Calculated properties

CoZn (Pm-3m) was studied in DFT-r2SCAN, where its V/N equals 11.6 A^3/atom.
Within DFT-PBEsol, AgBCd2O4 (I-42m) is found to have a V/N of 12.3 A^3/atom.
Within DFT (LDA), As2Ge2NbTi (P4mm) is found to have a V/N of 16.0 A^3/atom.
MnTe4Zn3 (P-42m) (+0.8% biaxial strain in the (110) plane) was studied in PET-OMat-S+D3(BJ) (machine-learned potential), where its V/N equals 28.9 A^3/atom.